Computed values

Calculations on the complex formed by a Sn-on-Hf substitution and a Sc-on-Hf substitution (SnHf–ScHf) in monoclinic HfO2 in P21/c (charge 0, spin 1/2, about C1 symmetry, nucleus: Hf with 7 O at 2.04 to 2.23 Å, 2.23 Å from the atom with the most spin) with HSE06 (remark: the isotropic part lacks core polarization) yield an isotropic component of the ¹⁷⁷Hf hyperfine tensor of -14.5 MHz and a dipolar ¹⁷⁷Hf hyperfine coupling constant T (A∥ = a_iso + 2T) of -0.68 MHz.